Computed values

r²SCAN run on NiLaSi [I4₁md, #109], -4.5% biaxial strain in the (001) plane finished: strain perpendicular to the (001) plane = 4.848 %
rev-vdW-DF2 run on Sn₃CuO₄ [P4mm, #99], +1% biaxial strain in the (001) plane finished: strain perpendicular to the (001) plane = -1.192 %
PBE+D3(BJ) run on α-SnO [P4/nmm], -2.25% biaxial strain in the (001) plane finished: strain perpendicular to the (001) plane = 1.410 %
PBE run on SnZnCu₂Se₄ [I-42m, #121], +3% biaxial strain in the (001) plane (remark: doubtful) finished: strain perpendicular to the (001) plane = -3.855 %